DFT results

Q: What does transition-state theory on rev-vdW-DF2//r2SCAN+rVV10 give for H2 adsorbed on a full inhibitor layer of 1-hexyne (bound by BuCCH → C6H9* + ½ H2; 5.4 per nm²) on bare W(110) (1.48 nm² cell, gas at 10 Pa) (remark: r2SCAN+rVV10 missed its lab check on layers' densities and losses)?
A: The log10 θ$_{mol}$,eq (fractional, non-reactive) at 250 °C is -9.4.

Task: estimate the transition-state theory on optB88-vdW//r2SCAN+rVV10 result for bis(acetylacetonato)dioxomolybdenum adsorbed on a full inhibitor layer of aniline (bound by aniline → C6H6N* + ½ H2; 4.5 per nm²), less one molecule per cell, on bare TiN(100) surface (1.78 nm² cell, gas at 10 Pa) (remark: not checked against measurements; it binds more strongly between the inhibitors; its electronic state is in doubt; rates may be too high at low temperature; with estimated vibrations).
Answer: log10 θ$_{mol}$,eq (fractional, non-reactive) at 250 °C -4.7

Q: What does transition-state theory on HSE06-D3(BJ)//r2SCAN+rVV10 give for HfCl4 adsorbed on a full inhibitor layer of aniline (bound by aniline → aniline*; 3.3 per nm²), less one molecule per cell, on a-HfO$_{2}$ with 6.7 F/nm² (1.19 nm² cell, gas at 10 Pa) (remark: not checked against measurements; it binds more strongly between the inhibitors; one patch of a glass that a learned potential made; the slab has a lower form; with estimated vibrations)?
A: The log10 θ$_{mol}$,eq (fractional, non-reactive) at 250 °C is 0.0.

Q: What does transition-state theory on optB88-vdW//r2SCAN+rVV10 give for MoO2Cl2 adsorbed on a full inhibitor layer of benzoic acid (bound by PhCOOH + OH* → C7H5O2* + H2O; 3.4 per nm²) on amorphous SiO2 with 4.1 OH per nm² (1.45 nm² cell, gas at 10 Pa) (remark: not checked against measurements; one patch of a glass that a learned potential made; the slab has a lower form; with estimated vibrations)?
A: The log10 θ$_{mol}$,eq (fractional, non-reactive) at 400 °C is -9.1.

Task: estimate the transition-state theory on optB88-vdW//r2SCAN+rVV10 result for triisobutylaluminium adsorbed on a full inhibitor layer of aniline (bound by aniline → C6H6N* + ½ H2; 5.4 per nm²) on Cu (111), bare (1.48 nm² cell, gas at 10 Pa) (remark: not checked against measurements; with estimated vibrations).
Answer: log10 θ$_{mol}$,eq (fractional, non-reactive) at 250 °C -7.2